According to r2SCAN meta-GGA, Zn7Ga3 (P-1) has an average atomic basin volume of zinc from Bader analysis of 15.1 Å3 and an average atomic basin volume of gallium from Bader analysis of 17.3 Å3.
According to r2SCAN meta-GGA, tetragonal La5Rh2Bi (I4/mcm, tetragonal) has an average atomic basin volume of lanthanum from Bader analysis of 26.5 Å3, an average atomic basin volume of rhodium from Bader analysis of 30.4 Å3 and an average atomic basin volume of bismuth from Bader analysis of 43.8 Å3.
According to r2SCAN meta-GGA, monoclinic Cu2HfSeS2 (C2/m, monoclinic) has an average atomic basin volume of copper from Bader analysis of 13.4 Å3, an average atomic basin volume of hafnium from Bader analysis of 12.6 Å3, an average atomic basin volume of selenium from Bader analysis of 27.1 Å3 and an average atomic basin volume of sulfur from Bader analysis of 23.9 Å3.
At the r2SCAN+rVV10 level, monoclinic La4SiAs2S (P2/m, monoclinic) shows an average atomic basin volume of lanthanum from Bader analysis of 23.2 Å3, an average atomic basin volume of silicon from Bader analysis of 35.7 Å3, an average atomic basin volume of arsenic from Bader analysis of 35.0 Å3 and an average atomic basin volume of sulfur from Bader analysis of 30.9 Å3.
At the r2SCAN+rVV10 level, triclinic C15H12Br2N2 (P-1, triclinic) shows an average atomic basin volume of carbon from Bader analysis of 9.9 Å3, an average atomic basin volume of hydrogen from Bader analysis of 6.4 Å3, an average atomic basin volume of nitrogen from Bader analysis of 11.5 Å3 and an average atomic basin volume of bromine from Bader analysis of 36.0 Å3.
At the r2SCAN meta-GGA level, trigonal MgAu6Zn2 (P-3m1, trigonal) shows an average atomic basin volume of magnesium from Bader analysis of 5.3 Å3, an average atomic basin volume of gold from Bader analysis of 20.2 Å3 and an average atomic basin volume of zinc from Bader analysis of 11.8 Å3.
According to r2SCAN meta-GGA, tetragonal ThOs2Si2 (I4/mmm, tetragonal) has an average atomic basin volume of thorium from Bader analysis of 20.4 Å3, an average atomic basin volume of osmium from Bader analysis of 21.0 Å3 and an average atomic basin volume of silicon from Bader analysis of 12.4 Å3.
At the r2SCAN meta-GGA level, rhombohedral Mg3Pd2Ga2 (R-3m, rhombohedral) shows an average atomic basin volume of magnesium from Bader analysis of 6.4 Å3, an average atomic basin volume of palladium from Bader analysis of 29.5 Å3 and an average atomic basin volume of gallium from Bader analysis of 20.5 Å3.